{"formula": "cubic perovskite MgTlF3", "xc": "r2SCAN+rVV10", "magnetic moment [Bohr magnetons per atom]": 0.00}
{"formula": "Li2Ge2Br3Cl3", "sg": "R3", "xc": "hybrid DFT (HSE06)", "theoretical E_gap [eV]": 4.37}
{"formula": "CsNaO", "sg": "Pnma", "xc": "r2SCAN+rVV10", "heat of formation [eV atom⁻¹]": -1.22}
{"formula": "BiCaO2Br", "sg": "I4mm", "xc": "hybrid DFT (HSE06)", "theoretical E_gap [eV]": 3.28}